Q: What does r2SCAN give for Sc-doped wurtzite AlN with Sc on 16.7% of cation sites ((0001) layer biaxially strained by +2%, one quasi-random Al40Sc8N48 structure, one polar domain) (remark: not checked against measurements)?
A: The elastic constant C11 is 325 GPa, the elastic constant C12 is 123 GPa, the elastic constant C13 is 118 GPa, the elastic constant C33 is 234 GPa and the elastic constant C44 is 121 GPa.

Q: What does transition-state theory on HSE06-D3(BJ)//r2SCAN+rVV10 with a ωB97M-V cluster correction give for the reaction AsH2C(CH3)3(g) → AsHC(CH3)3* + H* (dissociative adsorption) at the two atoms of one dimer (bare Si and bare Si) on silicon (001)-2x1 passivated with chlorine except at the sites involved (cell area 2.36 nm²) (remark: r2SCAN+rVV10 missed its lab check on barriers)?
A: The base-10 log of the elementary-step rate constant, in s⁻¹, from the adsorbed initial state at 400 °C is 5.5, the base-10 log of the elementary-step rate constant, in s⁻¹, from the adsorbed initial state at 600 °C is 7.2, the base-10 log of the elementary-step rate constant, in s⁻¹, from the adsorbed initial state at 800 °C is 8.3 and the base-10 log of the elementary-step rate constant, in s⁻¹, from the adsorbed initial state at 1000 °C is 9.1.

Task: estimate the scalar-relativistic CCSD(T) result for a pair of neutral Se and Cd atoms in vacuum (lowest state found, classical two-body scattering using the repulsive portion of V(R), COM collision energy) (remark: not checked against measurements).
Answer: momentum-transfer cross section at 100 eV 4.56 Å² and momentum-transfer cross section at 300 eV 2.96 Å²

Task: estimate the r2SCAN+rVV10 on rev-vdW-DF2 geometries result for an ordered monolayer of the phosphonic acid C18H39O3P (R-PO(OH)2 → RPO3H* + H*, R = octadecyl, H* on a surface anion) on bare (101)-oriented anatase TiO2 substrate (molecules packed at 2.58 per nm², 1 to a cell) (remark: not checked against measurements).
Answer: energy change per molecule on reaction of the gas with the uncoated surface (negative if energy is released) -3.95 eV

Task: estimate the r2SCAN result for a Ga atom (bonded to 4 O; to 5 O without the defect; 3.41 Å from the defect) at interstitial H (charge -1; as H on metal; nearest metals Zn at 1.6 Å, In at 1.8 Å, In at 3.4 Å, In at 3.4 Å and Zn at 3.4 Å) in a-InGaZnO4 (cooling rate 3 K/ps) (remark: such values missed their lab check; a learned potential made the glass; usually not the lowest form at this charge; includes a lasting rearrangement of the glass).
Answer: ⁷¹Ga NMR quadrupolar coupling parameter C_Q 19.2 MHz and electric-field-gradient (EFG) asymmetry η 0.35

Task: estimate the transition-state theory with Eckart tunneling on PW6B95-D3(BJ)//ωB97X-D3(BJ) result for the gas-phase oxidative addition MoCl4 + SiH4 → MoH(SiH3)Cl4 (remark: the same calculation in ωB97M-V missed its lab check on rates; part of the path wasn't followed, so the barrier may be higher; needs a change of spin, so may be far slower; may be far slower at low pressure; a path in another spin may be far faster).
Answer: common logarithm of the limiting high-pressure second-order rate constant in cm³/(molecule·s) at 100 °C via the singlet pathway -31.4, common logarithm of the limiting high-pressure second-order rate constant in cm³/(molecule·s) at 200 °C via the singlet pathway -27.6, common logarithm of the limiting high-pressure second-order rate constant in cm³/(molecule·s) at 300 °C via the singlet pathway -25.1 and common logarithm of the limiting high-pressure second-order rate constant in cm³/(molecule·s) at 400 °C via the singlet pathway -23.3

Task: estimate the ωB97X-D3(BJ) result for gaseous Al(GeH3)Cl2 (name: dichloro(germyl)aluminium).
Answer: distance between Al and Ge 2.435 Å, center-to-ligand Al-Cl separation 2.086 Å, Cl–Al–Cl valence angle 117 deg, smallest angle subtended at aluminum by its chlorine and germanium neighbours 121 deg and largest Cl–Al–Ge bond angle 122 deg

Task: estimate the ωB97M-V/SMD//B3LYP-D4 result for the third intermediate in the aqueous oxidation of the Ge-Si bond of Ge(OH)3-SiH3 (a cluster model of SiGe) by peracetic acid (3 further explicit waters, etchant at 1 mol/L, multistep oxidation; at this point: with the bond broken and nothing in its place).
Answer: partial charge on the central Ge from IAO population analysis 0.86 e and charge of the departing Si atom in the intrinsic atomic orbital basis 1.01 e